Within r²SCAN on HSE06 geometries, C on B's site next to Mg on B's site in h-BN in P63/mmc (at the measured lattice, charge -1, spin 1/2, about C1 symmetry, nucleus: B with 3 N at 1.44 to 1.46 Å, 2.48 Å from the atom with the most spin) (remark: this charge is never the stable one) is found to have a boron-11 quadrupole coupling constant (QCC) of 3.38 MHz and a local spin population from Voronoi analysis of 0.045 electrons.